{"compound": "tetragonal Br2Cl4K2Mn(101)", "space_group": "No. 139", "system": "17.0 Å thick layer", "method": "DFT-PBEsol", "theoretical E_gap [eV]": 0.90}
{"compound": "orthorhombic AuGaZr(010)", "space_group": "No. 62", "system": "8.0 Å thick layer", "method": "HISS", "theoretical E_gap [eV]": 0.00}
{"compound": "CaCoNi2Ga4", "space_group": "R-3m", "system": "(11-20) surface, 8.0 Å film", "method": "DFT-HSE06", "theoretical E_gap [eV]": 0.00}
{"compound": "Al2FeMn", "system": "(110)-oriented film, ≈8 Å thick, Fe → Co substitution at the outermost Fe sites", "method": "DFT-HSE06", "theoretical E_gap [eV]": 0.00}